{"compound": "Sc5HfN4", "system": "(100)-oriented slab, thickness: approx. 13 Å, indexing: ordered cell, substitution: Bi for outermost Sc", "method": "r²SCAN", "work function [eV]": 3.85}
{"compound": "Ti2V11", "space_group": "R-3m", "system": "Va_{V}^{×} (16-fold site), vanadium-rich, 52 atoms/cell", "method": "PET-OMAD-S (machine-learned potential)", "formation energy [eV]": 3.64}
{"compound": "AlBiSe", "space_group": "P21/m", "system": "atomically thin sheet, layer number N = 1", "method": "HSE06+D3", "mean distance to the nearest neighbour [Å]": 2.539, "height between the outermost atoms [Å]": 3.147, "lattice constant a [Å]": 3.962, "lattice constant b [Å]": 7.545}
{"compound": "URh2Ge2", "space_group": "Cmme", "system": "Sn_{Ge} (5-fold site), on 1 of 12 sublattice sites", "method": "r²SCAN", "remark": "not the ground state", "density of states within about 0.4 eV of the Fermi level [states/eV per atom]": 0.790, "spin polarisation near the Fermi level [%]": 40.96, "net spin moment of the cell [μB]": 15.01, "largest spin moment on one atom [μB]": 2.432}
{"compound": "NbGeAs", "space_group": "P4/nmm", "system": "(100) slab, 5.3 Å thick film", "method": "r2SCAN+D3(BJ)", "work function [eV]": 4.59}
{"compound": "GeSiC", "space_group": "P-3m1", "system": "neutral C vacancy, 24-atom cell, from the pure elements", "method": "GGA-PBEsol", "formation energy [eV]": 0.93}
{"compound": "Ga7PAs6", "space_group": "Cm", "method": "r²SCAN", "lattice constant a [Å]": 17.36, "lattice constant b [Å]": 3.985, "lattice constant c [Å]": 9.764}
{"compound": "ordered Mg0.5Hg0.5S", "space_group": "Pna21", "method": "r²SCAN", "computed smallest direct gap [eV]": 1.797}